DFT results

Within ωB97M-V/SMD//B3LYP-D4, SiH₂(OH)–Ge(SiH₃)₃ + H2O (aqueous Si–Ge cleavage, SiGe cluster model) (extra explicit H2O: 3, medium: pure water, mechanism: associative) (remark: this method missed its lab check; ωB97M-V's barriers for Ge and SiGe are far above those from measured etch rates) is found to have a gas-phase electronic contribution to the activation free energy at 25 °C of 93.2 kJ/mol, a contribution of implicit solvation to the free energy of activation at 25 °C of -75.3 kJ/mol, a ΔZPVE term in ΔG‡ (25 °C) of -2.2 kJ/mol, a thermal enthalpy contribution to the Gibbs free energy of activation at 25 °C of -0.3 kJ/mol and an entropic barrier −TΔS‡ at 25 °C of 39.8 kJ/mol. Within ωB97M-V/SMD//B3LYP-D4, the aqueous cleavage of the Si-O bond of Si(OH)2-O in the ring Si(OH)2O(SiH2O)3 (a cluster model of SiO2) by water (helped by H3PO4) (with 3 extra explicit water molecules and 1 M etchant, via an associative route) (remark: this method missed its lab check) is found to have a gas-phase electronic contribution to the activation free energy at 25 °C of 3.9 kJ/mol, a contribution of implicit solvation to the free energy of activation at 25 °C of 2.7 kJ/mol, a ΔZPVE term in ΔG‡ (25 °C) of 19.6 kJ/mol, a thermal enthalpy contribution to the Gibbs free energy of activation at 25 °C of -6.7 kJ/mol and an entropic barrier −TΔS‡ at 25 °C of 74.5 kJ/mol. Within ωB97M-V/SMD//B3LYP-D4, the aqueous oxidation of the Si-Si bond of SiH(OSiH3)2-SiH3 (a cluster model of silicon's native oxide) by HO2⁻ (3 further explicit waters, etchant at 1 mol/L, multistep oxidation) (remark: this method missed its lab check) is found to have a gas-phase electronic contribution to the activation free energy at 25 °C of 65.7 kJ/mol, a contribution of implicit solvation to the free energy of activation at 25 °C of -21.2 kJ/mol, a ΔZPVE term in ΔG‡ (25 °C) of -8.0 kJ/mol, a thermal enthalpy contribution to the Gibbs free energy of activation at 25 °C of 2.2 kJ/mol and an entropic barrier −TΔS‡ at 25 °C of -4.2 kJ/mol. HF-induced rupture of the Zn–O bond of Zn(OH)(H₂O)₂–OSn(OH)₃ in aqueous medium (cluster representing an oxide of In, Ga, Zn or Sn, like IGZO or ITO) (plus 3 explicit H2O, etchant conc. 1 M, route beginning with attachment of the incoming group to the metal) was studied in ωB97M-V/SMD//B3LYP-D4 (remark: this method missed its lab check; the metal has fewer neighbors than in many solids, so may react far more easily than its film; the metal may hold too few waters; ωB97M-V's barriers on metals are below measured ones; forms with a further bridge, which can be much lower, were left out), where its gas-phase electronic contribution to the activation free energy at 25 °C equals 63.7 kJ/mol, its contribution of implicit solvation to the free energy of activation at 25 °C equals -29.1 kJ/mol, its ΔZPVE term in ΔG‡ (25 °C) equals 4.0 kJ/mol, its thermal enthalpy contribution to the Gibbs free energy of activation at 25 °C equals -3.2 kJ/mol and its entropic barrier −TΔS‡ at 25 °C equals 7.2 kJ/mol. the breaking of the Zr-O bond in a cluster model of ZrO₂, Zr(OH)₃-OZr(OH)₃, on reaction with F⁻ in the aqueous phase (plus 3 explicit H2O, etchant conc. 1 M, route beginning with attachment of the incoming group to the metal) was studied in ωB97M-V/SMD//B3LYP-D4 (remark: this method missed its lab check; the metal has fewer neighbors than in many solids, so may react far more easily than its film; the metal may hold too few waters; ωB97M-V's barriers on metals are below measured ones; forms with a further bridge, which can be much lower, were left out), where its gas-phase electronic contribution to the activation free energy at 25 °C equals 35.7 kJ/mol, its contribution of implicit solvation to the free energy of activation at 25 °C equals 15.3 kJ/mol, its ΔZPVE term in ΔG‡ (25 °C) equals -0.5 kJ/mol, its thermal enthalpy contribution to the Gibbs free energy of activation at 25 °C equals -3.8 kJ/mol and its entropic barrier −TΔS‡ at 25 °C equals 7.1 kJ/mol. OH⁻-induced Si–Si cleavage of SiH₂(OH)-SiH₂OH in water (cluster model for Si) (with 3 extra explicit water molecules and 1 M etchant, via an associative route) was studied in ωB97M-V/SMD//B3LYP-D4 (remark: this method missed its lab check), where its gas-phase electronic contribution to the activation free energy at 25 °C equals 44.5 kJ/mol, its contribution of implicit solvation to the free energy of activation at 25 °C equals -5.1 kJ/mol, its ΔZPVE term in ΔG‡ (25 °C) equals 0.5 kJ/mol, its thermal enthalpy contribution to the Gibbs free energy of activation at 25 °C equals -2.0 kJ/mol and its entropic barrier −TΔS‡ at 25 °C equals 4.8 kJ/mol. Within ωB97M-V/SMD//B3LYP-D4, the aqueous cleavage of the Ta-O bond of TaO(OH)2-OTaO(OH)2 (a cluster model of Ta2O5) by acid hydrolysis with H3O⁺ (4 further explicit waters, etchant at 1 mol/L, hydrolysis) (remark: this method missed its lab check; the metal has fewer neighbors than in many solids, so may react far more easily than its film; the metal may hold too few waters; ωB97M-V's barriers on metals are below measured ones; forms with a further bridge, which can be much lower, were left out) is found to have a gas-phase electronic contribution to the activation free energy at 25 °C of 109.9 kJ/mol, a contribution of implicit solvation to the free energy of activation at 25 °C of -32.7 kJ/mol, a ΔZPVE term in ΔG‡ (25 °C) of -5.8 kJ/mol, a thermal enthalpy contribution to the Gibbs free energy of activation at 25 °C of -1.4 kJ/mol and an entropic barrier −TΔS‡ at 25 °C of 0.9 kJ/mol. Within ωB97M-V/SMD//B3LYP-D4, the aqueous oxidation of the Si-B bond of Si(OH)3-BH3⁻ (a cluster model of boron-doped silicon) by H2O2 (3 additional explicit water molecules, 1 M etchant, single-step oxidation) (remark: this method missed its lab check; B3LYP-D4 and ωB97M-V disagree, so the saddle may be misplaced; probably too high, as this functional overestimates saddles with a long O-O bond) is found to have a gas-phase electronic contribution to the activation free energy at 25 °C of -35.6 kJ/mol, a contribution of implicit solvation to the free energy of activation at 25 °C of 118.3 kJ/mol, a ΔZPVE term in ΔG‡ (25 °C) of 6.3 kJ/mol, a thermal enthalpy contribution to the Gibbs free energy of activation at 25 °C of -2.8 kJ/mol and an entropic barrier −TΔS‡ at 25 °C of 57.0 kJ/mol. Within ωB97M-V/SMD//B3LYP-D4, H₂O₂-mediated cleavage of the Ti–N bond in aqueous solution (O–O bond preserved, oxidised titanium nitride surface modelled as a Ti(OH)₃-NH₂ cluster) (plus 3 explicit H2O, etchant conc. 1 M, route beginning with attachment of the incoming group to the metal) (remark: this method missed its lab check; the metal has fewer neighbors than in many solids, so may react far more easily than its film; the metal may hold too few waters; ωB97M-V's barriers on metals are below measured ones) is found to have a gas-phase electronic contribution to the activation free energy at 25 °C of 53.4 kJ/mol, a contribution of implicit solvation to the free energy of activation at 25 °C of 14.3 kJ/mol, a ΔZPVE term in ΔG‡ (25 °C) of -9.5 kJ/mol, a thermal enthalpy contribution to the Gibbs free energy of activation at 25 °C of 1.9 kJ/mol and an entropic barrier −TΔS‡ at 25 °C of -6.7 kJ/mol. aqueous Si–C hydrolysis by H2O in SiC or SiCO modeled as a Si(CH₂SiH₃)(OH)₂-CH₂SiH₃ cluster (direct pathway with no adduct intermediate, in pure water, 3 extra water molecules treated explicitly) was studied in ωB97M-V/SMD//B3LYP-D4 (remark: this method missed its lab check), where its gas-phase electronic contribution to the activation free energy at 25 °C equals 141.1 kJ/mol, its contribution of implicit solvation to the free energy of activation at 25 °C equals -4.3 kJ/mol, its ΔZPVE term in ΔG‡ (25 °C) equals 3.5 kJ/mol, its thermal enthalpy contribution to the Gibbs free energy of activation at 25 °C equals -4.1 kJ/mol and its entropic barrier −TΔS‡ at 25 °C equals 53.0 kJ/mol. Within ωB97M-V/SMD//B3LYP-D4, Ti–O bond cleavage by F⁻ in the titanium silicate cluster model Ti(OH)₃-OSi(OH)₃ in aqueous solution (plus 3 explicit H2O, etchant conc. 1 M, route beginning with attachment of the incoming group to the metal) (remark: this method missed its lab check; the metal has fewer neighbors than in many solids, so may react far more easily than its film; the metal may hold too few waters; ωB97M-V's barriers on metals are below measured ones; forms with a further bridge, which can be much lower, were left out) is found to have a gas-phase electronic contribution to the activation free energy at 25 °C of 83.9 kJ/mol, a contribution of implicit solvation to the free energy of activation at 25 °C of -31.5 kJ/mol, a ΔZPVE term in ΔG‡ (25 °C) of -11.9 kJ/mol, a thermal enthalpy contribution to the Gibbs free energy of activation at 25 °C of -4.4 kJ/mol and an entropic barrier −TΔS‡ at 25 °C of 9.9 kJ/mol. the cleavage of the Ge–Si bond by HF in water for the GeH(SiH₃)F-SiH₃ cluster model of SiGe (with 3 extra explicit water molecules and 1 M etchant, via an associative route) was studied in ωB97M-V/SMD//B3LYP-D4 (remark: this method missed its lab check; ωB97M-V's barriers for Ge and SiGe are far above those from measured etch rates), where its gas-phase electronic contribution to the activation free energy at 25 °C equals 148.2 kJ/mol, its contribution of implicit solvation to the free energy of activation at 25 °C equals -33.7 kJ/mol, its ΔZPVE term in ΔG‡ (25 °C) equals -7.0 kJ/mol, its thermal enthalpy contribution to the Gibbs free energy of activation at 25 °C equals 2.8 kJ/mol and its entropic barrier −TΔS‡ at 25 °C equals 44.4 kJ/mol.